GeSi5N8 (I-4), Al substituting for Si (site 2 of 2), 1 in 10
functional: r2SCAN
cell spin magnetic moment: 1 Bohr magnetons
maximum atom-resolved spin moment: 0.070 Bohr magnetons

zincblende SiSn, (110) surface, 8.6 Å film, hydrogen-capped
functional: RPBE
ionization potential: 4.49 eV

Mg2ZnCd3O6 (Cm, no. 8)
functional: PBEsol
mean interatomic distance between zinc and its 4 nearest neighbouring atoms: 2.001 Å
mean interatomic distance between cadmium and its 4 nearest neighbouring atoms: 2.190 Å

LuSi2 (lutetium disilicide) (P6/mmm, no. 191), (11-20) surface, 6.1 Å film
functional: PBE
E_vac − EF: 4.07 eV

Ba2TiPbO6 (Fm-3m), In substituting for Pb, 1 in 4
functional: LAK
computed largest energy gap near the Fermi level: 1.906 eV
computed occupied-unoccupied gap: 0.000 eV

Ta3VSe8 (C2/m, no. 12)
functional: MACE-MPA-0 (machine-learned potential)
remark: doubtful: it includes the strain energy of another functional's geometry
formation energy per atom: -0.75 eV per atom

PdNiGe2 (Pmn21, no. 31), (100) surface, 5.3 Å film
functional: r2SCAN
E_vac − EF: 4.45 eV

Ta3TiC4 (Pm-3m, no. 221), substitutional boron on the carbon site (next to 6 Ta), 1 in 16
functional: PBEsol
substitution energy: 0.24 eV

wurtzite BP (P63mc), neutral B vacancy, 36-atom cell, P-rich
functional: SevenNet-l3i5 (machine-learned potential)
energy of formation: 1.65 eV

Hf2ZrS4TeSe (Cm, no. 8)
functional: HSE06@PBE
computed energy band gap: 1.15 eV

Zr2CN (R-3m, no. 166), substitutional chlorine on the carbon site, 1 in 8
functional: PBEsol
substitution energy: 0.79 eV

BiSb3Se4Te2 (Pm, no. 6), free-standing 2D crystal, 1 layer
functional: PBE+D3(BJ)
ionization potential: 5.53 eV